First-principles data

[r2SCAN with spin–orbit coupling] hexagonal lithium peroxide, hole-type charge carriers: highest power factor normalised by the relaxation time at 300 K = 26 ×10¹⁰ W/(m K² s), highest power factor normalised by the relaxation time at 600 K = 52 ×10¹⁰ W/(m K² s), highest power factor normalised by the relaxation time at 900 K = 70 ×10¹⁰ W/(m K² s)
[HSE06 with spin–orbit coupling] orthorhombic Cs2 Ni3 Se4 (Fmmm, orthorhombic), hole-type charge carriers: highest power factor normalised by the relaxation time at 300 K = 16 ×10¹⁰ W/(m K² s), highest power factor normalised by the relaxation time at 600 K = 28 ×10¹⁰ W/(m K² s), highest power factor normalised by the relaxation time at 900 K = 36 ×10¹⁰ W/(m K² s)
[HSE06 with spin–orbit coupling] monoclinic lithium hexahydroxostannate (Li2Sn(OH)6) (P21/c, monoclinic), conduction electrons: highest power factor normalised by the relaxation time at 300 K = 2.9 ×10¹⁰ W/(m K² s), highest power factor normalised by the relaxation time at 600 K = 8.0 ×10¹⁰ W/(m K² s), highest power factor normalised by the relaxation time at 900 K = 15 ×10¹⁰ W/(m K² s)
[r2SCAN with spin–orbit coupling] cubic potassium hexahydro-closo-hexaborate (K2B6H6) (Fm-3m, cubic), conduction electrons: (PF/τ)_max (300 K, abs(S) ≥ 100 μV/K) = 14 ×10¹⁰ W/(m K² s)